We ran r2SCAN on r2SCAN+rVV10 geometries on the adsorbed product of the step O-H* + RuCpEt(CO)2 → O-Ru(C5H5)(CO)2* + C2H6 on α-cristobalite SiO2(101) surface with 4.9 single silanol groups per nm² (surface coverage 0.61 nm⁻²) (remark: the product may have lower forms) and found that its shift of the vacuum level by the adsorbate (relative to the adsorbate-free surface) is -0.91 eV.